Computed values

Cd3Zn2Se2Te3 (R3m), +0.75% biaxial strain in the (0001) plane by DFT (r2SCAN) (remark: without LO-TO splitting) -> maximum zone-center phonon frequency (no LO-TO splitting) 216 cm⁻¹
trigonal W$_2$CrSe$_4$Te$_2$ (P3m1), uniaxial strain ∥ [0001]: -3.6%, transverse dimensions constant by rVV10 (remark: not the ground state; doubtful; without LO-TO splitting) -> maximum zone-center phonon frequency (no LO-TO splitting) 330 cm⁻¹
tetragonal Nb$_2$Ni$_4$Al$_3$Ge$_3$ (I4/mmm) by MACE-MPA-0 (machine-learned potential) (remark: without LO-TO splitting) -> maximum zone-center phonon frequency (no LO-TO splitting) 304 cm⁻¹
hexagonal Rh (P6$_3$/mmc) by DFT (PBEsol) (remark: without LO-TO splitting) -> maximum zone-center phonon frequency (no LO-TO splitting) 253 cm⁻¹
cubic NbCo$_4$Al (F$\bar{4}$3m), uniaxial strain ∥ [001]: -1.5% by MACE-MPA-0 (machine-learned potential) (remark: without LO-TO splitting) -> maximum zone-center phonon frequency (no LO-TO splitting) 343 cm⁻¹
Sn2CGe (P63mc), -1.2% biaxial strain in the (10-10) plane by DFT (r2SCAN) (remark: without LO-TO splitting) -> maximum zone-center phonon frequency (no LO-TO splitting) 559 cm⁻¹
Ni2Cu3Al3 (P-62m) by EAM (force field) (remark: without LO-TO splitting) -> maximum zone-center phonon frequency (no LO-TO splitting) 318 cm⁻¹
cubic SrCaSc$_4$O$_8$ (F$\bar{4}$3m) by DFT (r2SCAN) (remark: without LO-TO splitting) -> maximum zone-center phonon frequency (no LO-TO splitting) 648 cm⁻¹